Ni4GeB (C2/c, no. 15)
functional: DFT (r2SCAN)
mass per unit volume: 8.56 g/cm³
ΔE vs. competing phases: 45 meV per atom
crystal binding energy relative to isolated atoms: 5.00 eV/atom
electronic density of states at the Fermi level N(E_F): 0.53 per eV per atom

YFeSi3 (I4mm, no. 107)
functional: DFT (r2SCAN)
mass per unit volume: 4.86 g/cm³
ΔE vs. competing phases: 51 meV per atom
crystal binding energy relative to isolated atoms: 5.04 eV/atom
electronic density of states at the Fermi level N(E_F): 0.38 per eV per atom

Bi2SnSe4 (R-3m, no. 166)
functional: r2SCAN+rVV10
mass per unit volume: 7.09 g/cm³
ΔE vs. competing phases: 9 meV per atom
crystal binding energy relative to isolated atoms: 3.19 eV/atom

Zr2TiC2 (C2/m, no. 12)
functional: DFT (r2SCAN)
mass per unit volume: 5.80 g/cm³
ΔE vs. competing phases: 65 meV per atom
crystal binding energy relative to isolated atoms: 7.08 eV/atom
electronic density of states at the Fermi level N(E_F): 0.35 per eV per atom

AlSb2Se2Cl4 (P-1, no. 2)
functional: DFT (r2SCAN)
mass per unit volume: 3.40 g/cm³
ΔE vs. competing phases: -7 meV per atom
crystal binding energy relative to isolated atoms: 3.18 eV/atom

Mg8V5O16 (P1, no. 1)
functional: r2SCAN+U
mass per unit volume: 3.98 g/cm³
ΔE vs. competing phases: 44 meV per atom

carlfriesite (CaTe3O8)
functional: DFT (r2SCAN)
mass per unit volume: 5.65 g/cm³
ΔE vs. competing phases: -29 meV per atom
crystal binding energy relative to isolated atoms: 4.17 eV/atom
experiment: density 5.699 g/cm³ (carlfriesite, calculated from cell, X-ray)

calcite-type indium borate
functional: DFT (r2SCAN)
mass per unit volume: 5.50 g/cm³
ΔE vs. competing phases: -90 meV per atom
crystal binding energy relative to isolated atoms: 5.71 eV/atom